Hf4RhAg (space group No. 123) by r2SCAN => worst-axis ρ0λ 44.1 ×10⁻¹⁶ Ω m²
CaPt5 (space group P6/mmm) by r2SCAN => worst-axis ρ0λ 14.7 ×10⁻¹⁶ Ω m²